## diamond cubic Si [Fd-3m], interstitial Mg (Mg(i)), lowest formation energy configuration for each q
hybrid DFT (HSE06) results
transition level above the valence band top at a hydrostatic volume change of -1.5% (+2/+1): 0.892 eV
transition level above the valence band top at a hydrostatic volume change of +1.5% (+2/+1): 0.921 eV
transition level above the valence band top at -2% biaxial strain in the (001) plane (+2/+1): 0.727 eV
transition level above the valence band top at +2% biaxial strain in the (001) plane (+2/+1): 0.672 eV
transition level above the valence band top at -1% strain under uniaxial stress along [110] (+2/+1): 0.818 eV
transition level above the valence band top at +1% strain under uniaxial stress along [110] (+2/+1): 0.845 eV

## ferroelectric orthorhombic HfO2, O interstitial (O(i)), lowest formation energy configuration for each q
hybrid DFT (HSE06) results
remark: not checked against measurements
transition level above the valence band top at a hydrostatic volume change of -1.5% (0/-2): 2.380 eV
transition level above the valence band top at a hydrostatic volume change of +1.5% (0/-2): 2.361 eV
transition level above the valence band top at -2% biaxial strain in the (001) plane (0/-2): 2.294 eV
transition level above the valence band top at +2% biaxial strain in the (001) plane (0/-2): 2.359 eV
transition level above the valence band top at -1% strain under uniaxial stress along [100] (0/-2): 2.343 eV
transition level above the valence band top at +1% strain under uniaxial stress along [100] (0/-2): 2.390 eV

## alpha-GaN, Si at the Ga position paired with interstitial H (Si(Ga)–H(i)), lowest formation energy configuration for each q
hybrid DFT (HSE06) results
remark: the pair may not be bound; not checked against measurements
transition level above the valence band top at a hydrostatic volume change of -1.5% (+2/0): 2.277 eV
transition level above the valence band top at a hydrostatic volume change of +1.5% (+2/0): 2.375 eV
transition level above the valence band top at -2% biaxial strain in the (001) plane (+2/0): 2.161 eV
transition level above the valence band top at +2% biaxial strain in the (001) plane (+2/0): 2.339 eV
transition level above the valence band top at -1% strain under uniaxial stress along [100] in the most favourable orientation (+2/0): 2.260 eV
transition level above the valence band top at +1% strain under uniaxial stress along [100] in the most favourable orientation (+2/0): 2.309 eV

## 2H-AlN, B at the Al position (BAl), lowest formation energy configuration for each q
hybrid DFT (HSE06) results
remark: not checked against measurements
transition level above the valence band top at a hydrostatic volume change of -1.5% (+1/0): 0.394 eV
transition level above the valence band top at a hydrostatic volume change of +1.5% (+1/0): 0.616 eV
transition level above the valence band top at -2% biaxial strain in the (001) plane (+1/0): 0.417 eV
transition level above the valence band top at +2% biaxial strain in the (001) plane (+1/0): 0.618 eV
transition level above the valence band top at -1% strain under uniaxial stress along [100] in the most favourable orientation (+1/0): 0.541 eV
transition level above the valence band top at +1% strain under uniaxial stress along [100] in the most favourable orientation (+1/0): 0.549 eV

## sapphire (Al2O3), Cd at the Al position (CdAl), lowest formation energy configuration for each q
hybrid DFT (HSE06) results
remark: the supercell may bias an open shell's anisotropy; not checked against measurements
transition level above the valence band top at a hydrostatic volume change of -1.5% (0/-1): 1.340 eV
transition level above the valence band top at a hydrostatic volume change of +1.5% (0/-1): 1.275 eV
transition level above the valence band top at -2% biaxial strain in the (001) plane (0/-1): 1.381 eV
transition level above the valence band top at +2% biaxial strain in the (001) plane (0/-1): 1.044 eV
transition level above the valence band top at -1% strain under uniaxial stress along [100] in the most favourable orientation (0/-1): 1.342 eV
transition level above the valence band top at +1% strain under uniaxial stress along [100] in the most favourable orientation (0/-1): 1.283 eV

## 4H-SiC, interstitial Ir (Ir(i)), lowest formation energy configuration for each q
hybrid DFT (HSE06) results
remark: not checked against measurements
transition level above the valence band top at a hydrostatic volume change of -1.5% (+1/0): 1.820 eV
transition level above the valence band top at a hydrostatic volume change of +1.5% (+1/0): 1.809 eV
transition level above the valence band top at +2% biaxial strain in the (001) plane (+1/0): 1.567 eV
transition level above the valence band top at -1% strain under uniaxial stress along [100] in the most favourable orientation (+1/0): 1.734 eV
transition level above the valence band top at +1% strain under uniaxial stress along [100] in the most favourable orientation (+1/0): 1.720 eV

## β-Ga2O3, Au at the Ga position (AuGa), lowest formation energy configuration for each q
hybrid DFT (HSE06) results
remark: the supercell may bias an open shell's anisotropy; not checked against measurements
transition level above the valence band top at a hydrostatic volume change of -1.5% (+2/+1): 1.414 eV
transition level above the valence band top at a hydrostatic volume change of +1.5% (+2/+1): 1.364 eV
transition level above the valence band top at -2% biaxial strain in the (001) plane (+2/+1): 1.468 eV
transition level above the valence band top at +2% biaxial strain in the (001) plane (+2/+1): 1.229 eV
transition level above the valence band top at -1% strain under uniaxial stress along [100] (+2/+1): 1.387 eV
transition level above the valence band top at +1% strain under uniaxial stress along [100] (+2/+1): 1.388 eV

## wurtzite ZnO [P63mc], N on O's site next to a vacancy of O, in its lowest form at each charge
hybrid DFT (HSE06) results
remark: not checked against measurements
transition level above the valence band top at a hydrostatic volume change of -1.5% (+2/+1): 0.542 eV
transition level above the valence band top at a hydrostatic volume change of +1.5% (+2/+1): 0.611 eV
transition level above the valence band top at -2% biaxial strain in the (001) plane (+2/+1): 0.560 eV
transition level above the valence band top at +2% biaxial strain in the (001) plane (+2/+1): 0.613 eV
transition level above the valence band top at -1% strain under uniaxial stress along [100] in the most favourable orientation (+2/+1): 0.582 eV
transition level above the valence band top at +1% strain under uniaxial stress along [100] in the most favourable orientation (+2/+1): 0.579 eV